{"formula": "tetragonal Sc2PdCu2", "sg": "I4/mmm, tetragonal", "xc": "PET-OMat-S (machine-learned potential)", "ΔEf [eV/atom]": -0.50}
{"formula": "(100) tetragonal SrTe3 surface", "sg": "P-421m, tetragonal", "case": "11.6 Å film", "xc": "DFT (r2SCAN)", "ionisation energy [eV]": 5.39}
{"formula": "(111) L12 TaRh3 surface", "sg": "Pm-3m, cubic", "case": "6.7 Å film", "xc": "hybrid DFT (HSE06)", "calculated band gap [eV]": 0.00}
{"formula": "CaHf4Zn5", "sg": "P4/mmm", "case": "(110) surface, 7.0 Å film", "xc": "DFT (PBEsol)", "work function [eV]": 4.04}
{"formula": "Na2PdH6", "sg": "Fm-3m", "xc": "r2SCAN+rVV10", "volume [Å³ per atom]": 10.4}
{"formula": "(11-20) rhombohedral CoAuSn6 surface", "sg": "R-3, rhombohedral", "case": "12.6 Å film", "xc": "DFT (r2SCAN)", "work function [eV]": 4.29}
{"formula": "monoclinic Ag6P2Te7S", "sg": "Pm, monoclinic", "xc": "DFT (r2SCAN)", "ΔEf [eV/atom]": -0.03}
{"formula": "orthorhombic SrRh2B2", "sg": "Fddd, orthorhombic", "xc": "OFR2", "DOS within ~0.4 eV of EF [states/eV per atom]": 0.240}
{"formula": "(10-10) trigonal Cu2Al surface", "sg": "P-3m1, trigonal", "case": "14.2 Å film", "xc": "DFT (r2SCAN)", "⟨dNN⟩ [Å]": 2.486, "slab thickness d between the centres of the outermost atoms [Å]": 12.36, "minimum nearest-neighbour distance [Å]": 2.450}
{"formula": "(010) orthorhombic TiWB2 surface", "sg": "Pmc21, orthorhombic", "case": "13.4 Å film", "xc": "BLYP", "DOS within ~0.2 eV of EF [states/eV per atom]": 0.403}
{"formula": "Ga2SeTe2", "sg": "Cc", "xc": "DFT (LDA)", "mh* (harmonic average over directions) [m₀]": 0.351}
{"formula": "ZrTiCoPd", "case": "(110) surface slab, about 8 Å thick (on the ordered crystal's own axes), with Ir for the outermost Co", "xc": "DFT (r2SCAN)", "work function [eV]": 3.95}
{"formula": "hexagonal Ti3Cu4Si2", "sg": "P-62m, hexagonal", "case": "neutral Ti-on-Cu antisite (12-fold site), 27-atom cell", "xc": "DFT (r2SCAN)", "average outward movement of the atoms coordinating the defect site [Å]": 0.028, "maximum change in position of a host atom [Å]": 0.138}
{"formula": "In3GaTe4", "sg": "R-3m", "case": "(11-20) surface, 10.7 Å film", "xc": "DFT (r2SCAN)", "surface energy γ [J m-2]": 0.28}
{"formula": "tetragonal Cs2PdCuCl6", "sg": "I4/mmm, tetragonal", "case": "substitutional S on the Cl site (next to 1 Cu), 1 in 24", "xc": "hybrid DFT (HSE06)", "DOS within ~0.4 eV of EF [states/eV per atom]": 0.283}
{"formula": "monoclinic TeAsI", "sg": "P21/m, monoclinic", "case": "2D sheet, 1 layer", "xc": "HSE06+D3", "calculated minimum direct energy gap [eV]": 1.660}
{"formula": "(100) tetragonal Rh3BSn surface", "sg": "I4/mcm, tetragonal", "case": "5.7 Å film", "xc": "hybrid DFT (HSE06)", "remark": "doubtful: it includes the strain energy of another functional's geometry", "surface energy γ [J m-2]": 1.67}
{"formula": "Zr2AlSi2", "sg": "C2/c", "case": "(010) surface, 5.2 Å film", "xc": "DFT (PBEsol)", "remark": "doubtful: the k-mesh, or the interpolation on it, may be too coarse", "work function [eV]": 3.92}
{"formula": "Sr3Bi2", "sg": "R-3c", "case": "(10-11) surface, 10.4 Å film", "xc": "DFT (r2SCAN)", "EA [eV]": 2.60}
{"formula": "(11-20) trigonal MgZn2N2 surface", "sg": "P-3m1, trigonal", "case": "9.9 Å film", "xc": "HISS", "ionisation energy [eV]": 5.21}
{"formula": "Ti4Ni5Ag3Al4", "sg": "P-43m", "xc": "DFT (PBEsol)", "DOS within ~0.4 eV of EF [states/eV per atom]": 0.617, "highest Gamma-point phonon wavenumber of the calculated cell [cm-1]": 327.2}
{"formula": "orthorhombic LaYTe2O2", "sg": "Aea2, orthorhombic", "xc": "DFT (r2SCAN)", "calculated band gap [eV]": 0.00}
{"formula": "trigonal ordered ZnS0.25Te0.75", "sg": "P3m1, trigonal", "case": "substitutional Sb on the Te site (site 2 of 3), 1 in 12", "xc": "SevenNet-l3i5 (machine-learned potential)", "substitutional energy [eV]": 1.09}
{"formula": "trigonal Al2WO6", "sg": "P-31m, trigonal", "xc": "hybrid DFT (HSE06)", "calculated band gap [eV]": 3.85}